1. reaction Sc(cyclo[CCHCHCHCH])(Me-amd)(Cp)* → Sc(Me-amd)(Cp)* + cyclo[CCHCHCHCH]* on Al/Sc-terminated Al3Sc(111), Me-amd: N,N'-dimethylacetamidinate: rev-vdW-DF2 (remark: this method puts whole depositions too far uphill) reaction energy with each species adsorbed separately 0.09 eV
2. hydroxylated m-ZrO2(-111) surface (4.5 bridging OH/nm²), reaction [C2H5O]* + HfCl4 → Cl* + [C2H5O]HfCl3* at a full inhibitor layer of ethanol (bound by EtOH + OH* → C2H5O* + H2O; 4.5 per nm²), 1.33 nm² cell: r2SCAN+rVV10 (remark: not checked against measurements; in the adsorbed product the ligand only bridges to the surface; other bonds change too) adsorbed-product state energy with respect to the isolated reactants -2.58 eV
3. Rh(CH2CHCHCH2)* + O* → Rh(CH2CHCCH2)* + OH* on Rh(111): rev-vdW-DF2 (remark: this method puts whole depositions too far uphill) reaction energy with each species adsorbed separately 0.15 eV
4. the reaction CpH* → (Cp)* + H* on Mo(321): optB88-vdW//rev-vdW-DF2 (remark: not checked against measurements) reaction energy with each species adsorbed separately -1.09 eV
5. (0001) surface of ruthenium carrying 4.0 F per nm² on the terrace, etch step *RuF + *F → RuF2(g) (the Ru is an adatom, and takes F from the terrace), 1.01 nm² cell: RPBE//r2SCAN+rVV10 (remark: not checked against measurements; the open-shell product is less sure) reaction energy including product desorption 3.10 eV, E_des of the gaseous product 2.77 eV, desorption energy of the gaseous product from its lowest adsorbed form found 2.74 eV
6. reaction NiCp2* + H* → Ni(Cp)* + CpH* on Ni-terminated δ-Ni2Si(100) (axes b < a < c): RPBE//rev-vdW-DF2 (remark: this method puts whole depositions too far uphill) reaction energy with each species adsorbed separately -2.06 eV
7. a-SiO2 with 4.1 Si-CH3 groups/nm², etch step (*O)3Si(CH3) + HF(g) + HF(g) → (*O)3SiF + CH4(g) + HF(g) (HF replacing CH3, with a second HF as the proton's relay), at the Si that starts bonded to O at 1.62, O at 1.64, O at 1.67 and C at 1.85 Å, whose 1.85 Å bond breaks, 1.45 nm² cell: HSE06-D3(BJ)//r2SCAN+rVV10 with a ωB97M-V cluster correction (remark: not checked against measurements; may include the release of crowding strain; one patch of a glass that a learned potential made; one site of one small amorphous model) ΔE (separated reactants → separated products) -1.62 eV, adsorbed product complex energy with respect to the isolated reactants -2.02 eV, E_des (both gaseous products together) 0.41 eV
8. the reaction SiHF3* → SiF3* + H* on Co/Si-terminated CoSi(100): rev-vdW-DF2 (remark: not checked against measurements) reaction energy with each species adsorbed separately -0.02 eV
9. H loss from cyclo[C(CH2CH3)CH2CH2CH2CH]* to the surface, giving cyclo[C(CH2CH3)CH2CH2CHCH]* + H*, on Al/Ni-terminated NiAl(110): r2SCAN+rVV10//rev-vdW-DF2 (remark: not checked against measurements) reaction energy with each species adsorbed separately 0.49 eV
10. amorphous TiO2 with 4.1×10¹⁴ OH/cm², reaction O-H* + Mo(NMe2)4 → O-Mo(NMe2)3* + HNMe2 (Mo(NMe2)4 = tetrakis(dimethylamido)molybdenum), 1.46 nm² cell: HSE06-D3(BJ)//r2SCAN+rVV10 (remark: not checked against measurements; one patch of a glass that a learned potential made) adsorbed-product state energy with respect to the isolated reactants -2.47 eV, ΔE_rxn (separated reactants → separated products) -1.55 eV, by-product desorption energy 0.92 eV
11. surface step CCHCHCHCHC(ads) → CHCHCHC(ads) + CHC(ads) on CsCl-structured RuSi(110) with mixed Ru/Si termination: r2SCAN+rVV10//rev-vdW-DF2 (remark: not checked against measurements) reaction energy with each species adsorbed separately 0.71 eV
12. Al–Me-amd bond scission in Al(Me-amd)(CH3)2* to Al(CH3)2* + Me-amd* on the Al/Co-terminated CoAl(110) slab, Me-amd: N,N'-dimethylacetamidinate: rev-vdW-DF2 (remark: this method puts whole depositions too far uphill; a bond is so stretched that an adsorbate may be little more than its pieces) reaction energy with each species adsorbed separately 0.14 eV
13. the reaction CH3NH* → CH3N* + H* on Si-terminated tetragonal MoSi2(112): r2SCAN+rVV10//rev-vdW-DF2 (remark: not checked against measurements) reaction energy with each species adsorbed separately -0.15 eV
14. clean C54-TiSi2(001), reaction MoO2Br2 → MoO2* + Br* + Br* (in which further bonds part too), 1.57 nm² cell: r2SCAN+rVV10 (remark: not checked against measurements; other bonds change too; the slab has a lower form) adsorbed-product state energy with respect to the isolated reactants -6.38 eV
15. surface reaction SiH2_ads → SiH_ads + H_ads on single-crystal Ir(211): r2SCAN+rVV10//rev-vdW-DF2 (remark: not checked against measurements) reaction energy with each species adsorbed separately -2.03 eV
16. transfer of one hydrogen atom from adsorbed C2H2 to the Mo/N-terminated β-Mo2N(001) surface to leave adsorbed CHC: optB88-vdW//rev-vdW-DF2 (remark: not checked against measurements) reaction energy with each species adsorbed separately -0.06 eV